DFT results

| formula | space group | method | remark | result |
|---|---|---|---|---|
| MoRh2Zn | P4/mmm | PET-OMAD-S (machine-learned potential) | - | shear modulus (Hill average) 107.8 GPa; Young's modulus (Hill average) 277.6 GPa; elastic constant C11 377.8 GPa; elastic constant C12 121.0 GPa; elastic constant C13 170.8 GPa; elastic constant C33 285.8 GPa |
| Pt2PdNi4 | R3m | PET-OMat-S (machine-learned potential) | - | shear modulus (Hill average) 77.88 GPa; Young's modulus (Hill average) 207.3 GPa; elastic constant C11 337.8 GPa; elastic constant C12 155.8 GPa; elastic constant C13 131.0 GPa; elastic constant C33 327.0 GPa |
| AgInSn2 | P4/mmm | MACE-MPA-0 (machine-learned potential) | - | shear modulus (Hill average) 8.72 GPa; Young's modulus (Hill average) 24.47 GPa; elastic constant C11 60.42 GPa; elastic constant C12 33.00 GPa; elastic constant C13 36.05 GPa; elastic constant C33 46.98 GPa |
| Hf3Sc3Rh4In6 | Amm2 | PET-OMat-S (machine-learned potential) | - | shear modulus (Hill average) 46.75 GPa; Young's modulus (Hill average) 121.6 GPa; highest zone-centre vibration of the computed cell 237.9 cm⁻¹; energy of mixing from Hf3Rh2In3 and Sc3Rh2In3 in the P-62m structure -9.308 meV/atom; Poisson's ratio (Hill average) 0.301; longitudinal speed of sound in a polycrystal 4.228 km/s |
| Ba4Se3Te | I4/mmm | PET-OMAD-S (machine-learned potential) | - | shear modulus (Hill average) 19.03 GPa; Young's modulus (Hill average) 48.50 GPa; elastic constant C11 83.70 GPa; elastic constant C12 11.46 GPa; elastic constant C13 11.57 GPa; elastic constant C33 85.34 GPa |
| FeCuO3 | R-3 | DFT-PBEsol | not the ground state | shear modulus (Hill average) 39.92 GPa; Young's modulus (Hill average) 111.9 GPa; elastic constant C11 321.5 GPa; elastic constant C12 164.5 GPa; elastic constant C13 134.7 GPa; elastic constant C33 232.3 GPa |
| Mo2WPt6Ni3 | Cmmm | MACE-MPA-0 (machine-learned potential) | - | shear modulus (Hill average) 95.50 GPa; Young's modulus (Hill average) 252.4 GPa; highest zone-centre vibration of the computed cell 204.9 cm⁻¹; Poisson's ratio (Hill average) 0.322; longitudinal speed of sound in a polycrystal 4.703 km/s; transverse speed of sound in a polycrystal 2.412 km/s |
| Ta2MoZnGa | Pmc2_1 | PET-OMAD-S (machine-learned potential) | - | shear modulus (Hill average) 97.07 GPa; Young's modulus (Hill average) 250.3 GPa; highest zone-centre vibration of the computed cell 319.0 cm⁻¹; Poisson's ratio (Hill average) 0.289; longitudinal speed of sound in a polycrystal 5.077 km/s; transverse speed of sound in a polycrystal 2.764 km/s |
| Ag2AsSe3 | Imm2 | PET-MAD-S 1.6 (machine-learned potential) | - | shear modulus (Hill average) 11.33 GPa; Young's modulus (Hill average) 31.25 GPa; Poisson's ratio (Hill average) 0.379; longitudinal speed of sound in a polycrystal 3.199 km/s; transverse speed of sound in a polycrystal 1.414 km/s; elastic Debye temperature 160.9 K |
| ScAu2AgGa2 | P-3m1 | PET-OMAD-S (machine-learned potential) | - | shear modulus (Hill average) 31.39 GPa; Young's modulus (Hill average) 85.71 GPa; elastic constant C11 189.3 GPa; elastic constant C12 105.2 GPa; elastic constant C13 69.52 GPa; elastic constant C33 125.4 GPa |
| BaTiPt | P4/nmm | PET-MAD-S 1.6 (machine-learned potential) | - | shear modulus (Hill average) 19.25 GPa; Young's modulus (Hill average) 49.75 GPa; elastic constant C11 94.77 GPa; elastic constant C12 36.71 GPa; elastic constant C13 30.37 GPa; elastic constant C33 33.54 GPa |
| RhNi3 | Pm-3m | PET-OMat-S (machine-learned potential) | - | shear modulus (Hill average) 90.80 GPa; Young's modulus (Hill average) 236.3 GPa; elastic constant C11 267.7 GPa; elastic constant C12 162.9 GPa; elastic constant C44 131.2 GPa; Poisson's ratio (Hill average) 0.301 |